First-principles data

* TaNbMo2C2N2 [P3m1]: r²SCAN intrinsic resistivity at 300 K 45 μΩ·cm
* α-NaN₃: r²SCAN volume 14 Å³/atom
* BeAl₂SiN₄ [I4̄2m]: HSE06 magnetic moment per atom 0.0 Bohr magnetons per atom
* Hf₃C(105) surface [Immm]: r2SCAN+rVV10 work function φ 3.3 eV
* RbFeSiO₄ [P2₁]: r2SCAN+U+rVV10 volume 16 Å³/atom
* AuAsTe [C2/c], temperature: 600, bands: hse06, carriers: electrons, doping: 19: phonons at Γ and the response to a field (r2SCAN+rVV10) static dielectric constant used in AMSET 32.4, effective polar phonon energy 15 meV
* La₃CuN₃ [P4/mmm]: r2SCAN with the coupling to phonons Sommerfeld coefficient γ (r2SCAN, SOC-corrected where applicable) 4.11 mJ/(mol K²)
* RuOs [Pmma]: r²SCAN volume 14 Å³/atom
* ZrO(O₂) [P2₁/m]: G0W0 from r2SCAN one-shot GW gap E_g to which the spectrum is adjusted 6.10 eV, quasi-particle gap from single-shot GW 6.10 eV
* Cu₃VO₄ [Cm], temperature: 300: Boltzmann equation in r2SCAN+U mean relative phonon linewidth at room temperature (BTE, r2SCAN+U) 14.6 %
* WB₃As₅ [P6₃mc], temperature: 300: r²SCAN largest principal value of the r2SCAN BTE lattice thermal conductivity tensor at room temperature 109.53 W/(m·K), average lattice thermal conductivity κ_L at room temperature without isotope scattering (Boltzmann transport equation, r2SCAN) 84.95 W/(m·K), four-phonon contribution to the total scattering rate of heat-carrying phonons at room temperature (BTE, r2SCAN) 6.0 %, mean free path above which phonons carry half of the heat at room temperature (Boltzmann transport, r²SCAN) 203.5 nm, r2SCAN-BTE κ_l ∥ a at room temperature 109.53 W/(m·K), r2SCAN lattice thermal conductivity κ_L in the b direction at room temperature from the phonon Boltzmann equation 109.53 W/(m·K)
* AcN [P63mc]: r²SCAN magnetic moment per atom 0.0 Bohr magnetons per atom